Crystal  Space group  System  Method  Remark  Result
AlN  -  Al-site Zn, net spin moment: 1 μB for charge 0, 0 μB for charge -1  DD-r²SCAN + one-dimensional multiphonon theory with HSE06 coupling  from an extrapolated curve; near or past the s-wave limit, so it only shows fast capture; such values missed their lab check badly, and real capture can be far faster  direct NMP hole capture cross section, 300 K, charge state -1 2.6e-14 cm²
InGaZnO4  P2/m  pair made of the O vacancy and the Zn vacancy, cation-ordered structure, O site coordinated by 2 Ga + 2 Zn (mean distance 1.99 Å), total magnetic moment 1 μB for q = +1 and 0 μB for q = 0  HISS + one-dimensional multiphonon theory with HSE06 coupling  one charge is never the lowest (negative U); other routes probably dominate; depends on where the coupling is taken; such values missed their lab check badly, and real capture can be far faster  electron capture cross section by direct multiphonon emission at room temperature for the defect in charge state +1 6.7e-20 cm²
alpha-quartz SiO2  P3221  P on Si's site next to a vacancy of O, net spin 1 μB at charge 0 and 0 μB at charge -1, in a metastable form at charge -1  r²SCAN + one-dimensional multiphonon theory with HSE06 coupling  such values missed their lab check badly, and real capture can be far faster  electron capture cross section by direct multiphonon emission at room temperature for the defect in charge state 0 2.3e-15 cm²
monoclinic HfO2  P21/c  interstitial H next to interstitial N, net spin 1 μB at charge -1 and 0 μB at charge -2, in a metastable form at charge -2  HSE06 + one-dimensional multiphonon theory  one charge is never the lowest (negative U); the same atoms are lower as another defect; other routes probably dominate; depends on where the coupling is taken; such values missed their lab check badly, and real capture can be far faster  electron capture cross section by direct multiphonon emission at room temperature for the defect in charge state -1 1.9e-20 cm²; electron capture cross section by direct multiphonon emission at 150 K for the defect in charge state -1 9.5e-22 cm²; electron capture cross section by direct multiphonon emission at 450 K for the defect in charge state -1 1.1e-19 cm²; Cn (300 K, direct multiphonon capture, defect charge q = -1 before capture) 1.8e-13 cm³/s; Ea of the electron capture cross section around 300 K, defect initially in charge state -1 0.12 eV
α-Al2O3  -  Al-site Ru, net spin moment: 1 μB for charge -4, 0 μB for charge -5  DD-r²SCAN + one-dimensional multiphonon theory with HSE06 coupling  one charge is never the lowest (negative U); an unsure charge correction; the repulsion is overstated; such values missed their lab check badly, and real capture can be far faster  electron capture cross section by direct multiphonon emission at room temperature for the defect in charge state -4 3.9e-21 cm²
hexagonal La2O3  P-3m1  vacancy of O, on the O site with 6 La neighbours at a mean 2.73 Å, net spin 0 μB at charge 0 and 1 μB at charge -1  HSE06 + one-dimensional multiphonon theory  one charge is never the lowest (negative U); from an extrapolated curve; such values missed their lab check badly, and real capture can be far faster  electron capture cross section by direct multiphonon emission at room temperature for the defect in charge state 0 2.4e-16 cm²; electron capture cross section by direct multiphonon emission at 150 K for the defect in charge state 0 2.4e-17 cm²; electron capture cross section by direct multiphonon emission at 450 K for the defect in charge state 0 6.8e-16 cm²; Cn (300 K, direct multiphonon capture, defect charge q = 0 before capture) 2.8e-09 cm³/s; Ea of the electron capture cross section around 300 K, defect initially in charge state 0 0.08 eV
monoclinic ZrO2  -  H in an interstitial position, total magnetization (μB): 1 for q = 0, 0 for q = -1, metastable minimum for q = 0  r²SCAN + one-dimensional multiphonon theory with HSE06 coupling  one charge is never the lowest (negative U); such values missed their lab check badly, and real capture can be far faster  electron capture cross section by direct multiphonon emission at room temperature for the defect in charge state 0 2.2e-15 cm²
zinc-blende GaAs  F-43m  Hf on Ga's site, net spin 0 μB at charge +1 and 1 μB at charge 0  HISS + one-dimensional multiphonon theory with HSE06 coupling  other routes probably dominate; such values missed their lab check badly, and real capture can be far faster  electron capture cross section by direct multiphonon emission at room temperature for the defect in charge state +1 2.7e-21 cm²
GaN  -  Ga-site K, net spin moment: 0 μB for charge +2, 1 μB for charge +1  r²SCAN + one-dimensional multiphonon theory with HSE06 coupling  the spin is unsure; may be a broken-symmetry spin state; one charge would lose its carrier to a band; such values missed their lab check badly, and real capture can be far faster  direct NMP hole capture cross section, 300 K, charge state +1 7.4e-19 cm²
sinoite (Si2N2O)  -  Si-site Sn, net spin moment: 1 μB for charge -1, 0 μB for charge -2  r²SCAN + one-dimensional multiphonon theory with HSE06 coupling  one charge is never the lowest (negative U); one vibration describes it poorly; such values missed their lab check badly, and real capture can be far faster  electron capture cross section by direct multiphonon emission at room temperature for the defect in charge state -1 8.1e-18 cm²
β-Ga2O3  -  O-site C, on O bonded to 4 Ga at 2.01 Å on average, magnetization 1 μB per cell at charge -1 and 0 μB per cell at charge -2, not the lowest-energy form at charge -1  DD-r²SCAN + one-dimensional multiphonon theory with HSE06 coupling  other routes probably dominate; such values missed their lab check badly, and real capture can be far faster  electron capture cross section by direct multiphonon emission at room temperature for the defect in charge state -1 1.1e-20 cm²
Si  -  substitutional Be, net spin moment: 1 μB for charge -1, 0 μB for charge -2  HISS + one-dimensional multiphonon theory with HSE06 coupling  other routes probably dominate; such values missed their lab check badly, and real capture can be far faster  electron capture cross section by direct multiphonon emission at room temperature for the defect in charge state -1 8.5e-21 cm²
4H-SiC  -  N in an interstitial position, total magnetization (μB): 1 for q = 0, 0 for q = -1, metastable minimum for q = 0  HSE06 + one-dimensional multiphonon theory  the carrier changes its orbital on the way; other routes probably dominate; depends on where the coupling is taken; such values missed their lab check badly, and real capture can be far faster  direct NMP hole capture cross section, 300 K, charge state -1 1.5e-17 cm²; direct NMP hole capture cross section, 150 K, charge state -1 2.2e-17 cm²; direct NMP hole capture cross section, 450 K, charge state -1 1.7e-17 cm²; hole trapping coefficient at room temperature via direct multiphonon emission, trap charge state -1 prior to capture 1.4e-10 cm³/s; activation energy of the hole capture cross section near 300 K for charge state -1 0.00 eV
β-Si3N4  -  Si-on-N antisite, N sublattice position coordinated by 3 Si atoms, mean separation 1.73 Å, total spin magnetization 0 μB (charge state +1), 1 μB (charge state 0)  r²SCAN + one-dimensional multiphonon theory with HSE06 coupling  one charge is never the lowest (negative U); depends on where the coupling is taken; such values missed their lab check badly, and real capture can be far faster  electron capture cross section by direct multiphonon emission at room temperature for the defect in charge state +1 2.5e-14 cm²
zinc-blende SiGe  F-43m  Pt on Si's site, an ordered alloy, net spin 1 μB at charge -1 and 0 μB at charge -2  DD-r²SCAN + one-dimensional multiphonon theory with HSE06 coupling  the same atoms are lower as another defect; the spin is unsure; such values missed their lab check badly, and real capture can be far faster  electron capture cross section by direct multiphonon emission at room temperature for the defect in charge state -1 5.7e-17 cm²
zincblende BN  -  N-site O, net spin moment: 1 μB for charge 0, 0 μB for charge -1  r²SCAN + one-dimensional multiphonon theory with HSE06 coupling  one charge is never the lowest (negative U); such values missed their lab check badly, and real capture can be far faster  electron capture cross section by direct multiphonon emission at room temperature for the defect in charge state 0 6.7e-20 cm²